Calculated properties

## all-amorphous HfO2-on-InGaZn4O7 stack, mean line of the regular Zn atoms inside the amorphous InGaZn4O7 in a stack
PBEsol on HSE06 geometries results
remark: one small model of the interface
standard deviation of per-atom Zn 2p shifts in the initial-state approximation: 0.21 eV